First-principles data

bare Pt(111), reaction Mo(cht)(CO)3 → Mo(cht)(CO)2* + CO* (Mo(cht)(CO)3 = tricarbonyl(cycloheptatriene)molybdenum), 1.07 nm² cell
functional: rev-vdW-DF2//r2SCAN+rVV10
remark: r2SCAN+rVV10 missed its lab check on barriers; its electronic state is in doubt
transition-state energy relative to the separated reactants: -2.93 eV

bare (100) face of TiN, reaction [CH3S]* + Ru(tmm)(CO)3 → [CH3S]Ru(tmm)(CO)2* + CO (Ru(tmm)(CO)3 = tricarbonyl(trimethylenemethane)ruthenium) at a full inhibitor layer of methanethiol (bound by MeSH → CH3S* + ½ H2; 6.2 per nm²), 1.78 nm² cell
functional: optB88-vdW//r2SCAN+rVV10
remark: not checked against measurements; an unconfirmed saddle
transition-state energy relative to the separated reactants: 1.27 eV
activation barrier relative to the adsorbed state: 1.84 eV

non-crystalline HfO2 with 6.7 surface OH groups per square nanometer, reaction [C4H10N]* + HfCp(NMe2)3 → NMe2* + [C4H10N]Hf(C5H5)(NMe2)2 (HfCp(NMe2)3 = (cyclopentadienyl)tris(dimethylamido)hafnium) at a full inhibitor layer of butylamine (bound by BuNH2 + OH* → C4H10N* + H2O; 4.2 per nm²), less one molecule per cell,, 1.19 nm² cell
functional: HSE06-D3(BJ)//r2SCAN+rVV10
remark: not checked against measurements; from a constrained structure, not a true saddle; one patch of a glass that a learned potential made; the constraint may raise the top
transition-state energy relative to the separated reactants: 0.62 eV
activation barrier relative to the adsorbed state: 1.48 eV

bare Mo(110) surface, reaction [C4H10O3P]* + Mo(cht)(CO)3 → [C4H10O3P]Mo(cht)(CO)2* + CO (Mo(cht)(CO)3 = tricarbonyl(cycloheptatriene)molybdenum) at a full inhibitor layer of butylphosphonic acid (bound by BuPO3H2 → PC4H10O3* + ½ H2; 5.9 per nm²), less one molecule per cell,, 1.54 nm² cell
functional: rev-vdW-DF2//r2SCAN+rVV10
remark: not checked against measurements; a structure isn't fully relaxed; from a constrained structure, not a true saddle; the reference layer relaxed to a lower form
transition-state energy relative to the separated reactants: 4.63 eV
activation barrier relative to the adsorbed state: 5.14 eV

bare Ru(0001), reaction SiH3(NiPr2) → SiH2(NiPr2)* + H* (SiH3(NiPr2) = (diisopropylamino)silane) at a full inhibitor layer of butanethiol (bound by BuSH → C4H9S* + ½ H2; 5.7 per nm²), less one molecule per cell,, 1.57 nm² cell
functional: r2SCAN+rVV10
remark: not checked against measurements; the top may be a constrained point on the way into the layer
transition-state energy relative to the separated reactants: 0.39 eV

amorphous Al2O3 with 7.2 OH per nm², reaction [C6H6N]* + WF6 → F* + [C6H6N]WF5 at a full inhibitor layer of aniline (bound by aniline + OH* → C6H6N* + H2O; 4.5 per nm²), 1.11 nm² cell
functional: rev-vdW-DF2//r2SCAN+rVV10
remark: not checked against measurements; from a constrained structure, not a true saddle; one patch of a glass that a learned potential made; the slab has a lower form; the top may be a constrained point on the way into the layer
transition-state energy relative to the separated reactants: 1.62 eV
activation barrier relative to the adsorbed state: 1.88 eV

La2Si2O7 in non-crystalline form, reaction La-O + H2O → La-OH + H-O of one molecule with one La-O bond, at one 2.16 Å bond picked for a low transition state, with the attacked La bonded to 6 O, and the leaving O to 3 La at angles of 127° and 138° to the bond
functional: r2SCAN+rVV10
remark: barely checked against measurements; a learned potential made the glass; probably about 0.2 eV too low, to judge by coupled cluster on molecules; the search is unsure in glasses with a metal; the attacked bond doesn't fully break; a higher saddle may lie on the way
E(TS) − E(free molecule) − E(empty glass): -0.74 eV

non-crystalline SiO2 with 4.1 surface OH groups per square nanometer, reaction O-[C3H9Si]* + HfCp2Cl2 → O-Hf(C5H5)2Cl* + [C3H9Si]Cl (HfCp2Cl2 = dichlorobis(cyclopentadienyl)hafnium) at a full inhibitor layer of (dimethylamino)trimethylsilane (bound by SiMe3(NMe2) + H* → SiC3H9* + C2H7N; 2.8 per nm²), less one molecule per cell,, 1.45 nm² cell
functional: rev-vdW-DF2//r2SCAN+rVV10
remark: not checked against measurements; a higher saddle may lie on the way; one patch of a glass that a learned potential made; the slab has a lower form
transition-state energy relative to the separated reactants: 2.41 eV
activation barrier relative to the adsorbed state: 3.17 eV

bare Cu(111) surface, reaction Ru(EtCp)2 → C14H17Ru* + H* (by C-H scission; Ru(EtCp)2 = bis(ethylcyclopentadienyl)ruthenium) at a full inhibitor layer of CF3COOH (bound by CF3COOH → C2O2F3* + ½ H2; 6.1 per nm²), less one molecule per cell,, 1.48 nm² cell
functional: optB88-vdW//r2SCAN+rVV10
remark: not checked against measurements
transition-state energy relative to the separated reactants: 0.32 eV
inhibitor-induced shift in transition-state energy (inhibited minus uninhibited surface, each at its best site): 0.15 eV
reaction energy from the separated reactants to the adsorbed products: 0.15 eV

hydrogenated amorphous silicon carbon nitride (SiCN:H) with 39 at.% H (model composition Si36N22C28H54), reaction Si-H + HF → Si-F + H2 of one molecule with one Si-H bond, at one 1.5 Å bond picked as typical, with the attacked Si bonded to 1 H, 1 N and 2 C, and the leaving H to 1 Si
functional: rev-vdW-DF2 on r2SCAN+rVV10 geometries
remark: barely checked against measurements; the glass is a bond-switching model; probably about 0.2 eV too low, to judge by coupled cluster on molecules
E(TS) − E(free molecule) − E(empty glass): 1.01 eV
activation energy E_a from the lowest-energy pre-reaction state at the bond: 1.33 eV

hydrogenated amorphous silicon, with 10% H (modelled as H12Si108), reaction Si-H + H2 → Si-H + H2 of one molecule with one Si-H bond, mean over 3 typical bonds
functional: r2SCAN+rVV10
remark: barely checked against measurements; a learned potential made the glass; some cells of the glass have a lower form; probably about 0.2 eV too low, to judge by coupled cluster on molecules
E(TS) − E(free molecule) − E(empty glass): 2.45 eV

bare W(110), reaction Hf(MeCp)2Me(OMe) → Hf(MeCp)2(OMe)* + Me* (Hf(MeCp)2Me(OMe) = methoxo(methyl)bis(methylcyclopentadienyl)hafnium) at a full inhibitor layer of butylphosphonic acid (bound by BuPO3H2 → PC4H10O3* + ½ H2; 5.4 per nm²), 1.48 nm² cell
functional: r2SCAN+rVV10
remark: not checked against measurements; a surface atom is drawn up, over an unknown barrier; from a constrained structure, not a true saddle; its electronic state is in doubt; the inhibitors move aside, over an unknown barrier
transition-state energy relative to the separated reactants: 11.43 eV
activation barrier relative to the adsorbed state: 12.05 eV
inhibitor-induced shift in transition-state energy (inhibited minus uninhibited surface, each at its best site): 14.51 eV

a-Si3N4 with 4.3 NH2/nm² and 4.3 NH/nm², reaction N-H* + MoF6 → N-MoF5* + HF at a full inhibitor layer of acetic acid (bound by AcOH + NH2* → C2H3O2* + NH3; 4.3 per nm²), 1.16 nm² cell
functional: r2SCAN+rVV10
remark: not checked against measurements; its edge-sharing tetrahedra may be unusually reactive; one patch of a glass that a learned potential made; the slab has a lower form
transition-state energy relative to the separated reactants: 0.43 eV
activation barrier relative to the adsorbed state: 1.02 eV
inhibitor-induced shift in transition-state energy (inhibited minus uninhibited surface, each at its best site): 1.07 eV
reaction energy from the separated reactants to the adsorbed products: -0.81 eV
net reaction energy with reactants and products at infinite separation: -0.24 eV

amorphous Ta2O5 with 4.7 OH per nm², reaction O-H* + Ru(tmm)(CO)3 → O-Ru(CO)3(tmm·H)* (Ru(tmm)(CO)3 = tricarbonyl(trimethylenemethane)ruthenium) at a full inhibitor layer of (dimethylamino)trimethylsilane (bound by SiMe3(NMe2) + H* → SiC3H9* + C2H7N; 3.9 per nm²), less one molecule per cell,, 1.27 nm² cell
functional: ωB97M-V//r2SCAN+rVV10
remark: not checked against measurements; one patch of a glass that a learned potential made; the slab has a lower form
transition-state energy relative to the separated reactants: 1.27 eV
activation barrier relative to the adsorbed state: 1.78 eV
inhibitor-induced shift in transition-state energy (inhibited minus uninhibited surface, each at its best site): 1.03 eV
reaction energy from the separated reactants to the adsorbed products: 0.27 eV

HfSiO4 in non-crystalline form, reaction Hf-O + H2O → Hf-OH + H-O of one molecule with one Hf-O bond, at one 1.98 Å bond picked as typical, with the attacked Hf bonded to 6 O, and the leaving O to 1 Si and 1 Hf at an angle of 134° to the bond
functional: r2SCAN on r2SCAN+rVV10 geometries
remark: barely checked against measurements; a learned potential made the glass; other bonds change too; probably about 0.2 eV too low, to judge by coupled cluster on molecules; the search is unsure in glasses with a metal; the attacked bond doesn't fully break
E(TS) − E(free molecule) − E(empty glass): 0.66 eV

hydroxylated monoclinic ZrO2(-111), with 4.5 bridging OH per nm², reaction Ru(tmm)(CO)3 → Ru(tmm)(CO)2* + CO (Ru(tmm)(CO)3 = tricarbonyl(trimethylenemethane)ruthenium) at a full inhibitor layer of bis(dimethylamino)dimethylsilane (bound by SiMe2(NMe2)2 + H* → SiC4H12N* + C2H7N; 2.3 per nm²), less one molecule per cell,, 1.33 nm² cell
functional: ωB97M-V//r2SCAN+rVV10
remark: not checked against measurements; an unconfirmed saddle
transition-state energy relative to the separated reactants: 0.44 eV
activation barrier relative to the adsorbed state: 1.52 eV
inhibitor-induced shift in transition-state energy (inhibited minus uninhibited surface, each at its best site): -0.25 eV